Simulation summary

gaseous benzaldehyde, C atom (bonded to H and 2 C; C-C 1.38 to 1.40 Å; one of 2 alike), isolated molecule; HSE06 ΔSCF on r²SCAN+rVV10 geometries; C 1s photoelectron peak position on a vacuum-referenced binding-energy scale calibrated with one experimental line 290.68 eV; C 1s core-level shift with respect to C bound to 4 H atoms in gaseous CH4 -0.16 eV
low-density non-crystalline InGaZnO4 (mass density 5.53 g/cm³), O atom (neighbours Ga at 1.81 Å (which has 4 O), Zn at 1.92 Å (4 O), In at 2.17 Å (4 O); 3.32 Å from the defect) at an O vacancy (charge 0; the missing O was bonded to 2 In and 1 Ga; nearest metals In at 1.5 Å, Ga at 1.7 Å, In at 2.5 Å, Zn at 3.2 Å and In at 3.5 Å); HSE06 ΔSCF on r²SCAN geometries (remark: not checked against measurements; a learned potential made the glass); ΔEB(O 1s) with respect to the pristine-film O average 0.19 eV
metathesis reaction MoCl4 + SiH2Cl2 → MoHCl3 + SiHCl3 in the gas phase; transition-state theory with Eckart tunneling on PW6B95-D3(BJ)//ωB97X-D3(BJ) (ωB97X-V for some structures) (remark: not checked against measurements); log10 of the high-pressure-limit rate constant (cm³ molecule⁻¹ s⁻¹) at 100 °C -25.9; log10 of the high-pressure-limit rate constant (cm³ molecule⁻¹ s⁻¹) at 200 °C -23.5; log10 of the high-pressure-limit rate constant (cm³ molecule⁻¹ s⁻¹) at 300 °C -21.9; log10 of the high-pressure-limit rate constant (cm³ molecule⁻¹ s⁻¹) at 400 °C -20.8
substitutional NH2 on the S site in a freestanding 2H-MoS2 monolayer; r²SCAN+rVV10 (remark: a lower bound, as the guest's own compounds aren't counted; not checked against measurements); formation energy in the neutral charge state in the Mo-rich limit, with N and H referenced to gas-phase N2 and H2, respectively -0.12 eV; formation energy in the neutral charge state in the S-rich limit, with N and H referenced to gas-phase N2 and H2, respectively 1.27 eV
bare Co(0001), band of the in-plane vibration of H bonded to three Co (the lower in wavenumber of 2 such; one mode per cell) at the reacting site after the step EtSH → SEt* + H* (EtSH dissociates at a bond to H), 0.8 nm² cell; DFT-PBEsol (remark: such values missed their lab check in r2SCAN+rVV10; the product may have lower forms); harmonic frequency ω 918 cm⁻¹
hydroxylated monoclinic ZrO2(-111) with 4.5 bridging OH nm⁻², reaction Hf(NO3)4 → Hf(NO3)3* + NO3*, A = 1.33 nm² per cell; optB88-vdW//r²SCAN+rVV10 (remark: not checked against measurements); reaction energy before product desorption, relative to the separated reactants, with the surface annealed -3.24 eV
N-doped tetragonal (P42/nmc) ZrO2 with N on 3.12% of anion sites and charge-compensating O vacancies on 1.56% of O sites, lattice-matched to the (001) plane of the polar phase at 0% biaxial strain, in its own lowest-energy orientation, Zr32O61N2 supercell; DFT (r2SCAN) (remark: not checked against measurements); calculated E_gap (counting any defect levels) 3.99 eV
In3S4 in No. 227, r2SCAN-optimized geometry; r²SCAN + SOC + Boltzmann transport with a constant mean free path (remark: not checked against measurements); transverse orbital magnetoresistance Δρ/ρ at Bλ = 100 T nm (averaged over three axes) 0.22 %; transverse orbital magnetoresistance Δρ/ρ at Bλ = 1000 T nm (averaged over three axes) 11 %; relative resistivity change from orbital motion in a longitudinal magnetic field, averaged over three axes at Bℓ = 100 T nm 0.18 %; relative resistivity change from orbital motion in a longitudinal magnetic field, averaged over three axes at Bℓ = 1000 T nm 7.3 %